DFT results

We ran rev-vdW-DF2 on O at a subsurface interstitial site of the Co/Si-terminated CoSi(100) surface (weakest-bound of 4 O_ads per cell (5.1 nm⁻²) taken to its lowest-energy O_sub site ≤ 2.15 Å deep, the rest remaining O_ads) (remark: this method missed its lab check on pure metals) and found that its energy relative to O on the surface is 1.49 eV.
When an interstitial O atom beneath the tetragonal MoSi2(112) surface with Si termination (weakest-bound of 8 O_ads per cell (9.7 nm⁻²) taken to its lowest-energy O_sub site ≤ 2.15 Å deep, the rest remaining O_ads) is calculated with BEEF-vdW on rescaled rev-vdW-DF2 geometries (remark: the same calculation in rev-vdW-DF2 missed its lab check on pure metals; the layer reconstructs the surface, and other reconstructions may be lower; a whole plane shifted sideways, so it may depend on the slab's size; metastable, as a structure with a displaced host atom lies over 1 eV lower; reference state: metastable, as a structure with another adatom moved lies lower), the energy relative to O on the surface is 1.06 eV.
We ran rev-vdW-DF2 on O at a subsurface interstitial site of the Co/Si-terminated CoSi2(110) surface (4 O adatoms per cell (4.9 nm⁻²), the most weakly bound one moved to its preferred site between 2.15 and 4.3 Å deep while the rest remain adsorbed) (remark: this method missed its lab check on pure metals) and found that its energy relative to O on the surface is 2.23 eV.
We ran BEEF-vdW on rescaled rev-vdW-DF2 geometries on interstitial O beneath the Ni-terminated (100) surface of δ-Ni2Si (in the b < a < c setting, O surface density 1.9 atoms/nm², most stable site at depth d, 2.15 Å ≤ d ≤ 4.3 Å) (remark: the same calculation in rev-vdW-DF2 missed its lab check on pure metals) and found that its energy relative to O on the surface is 2.83 eV.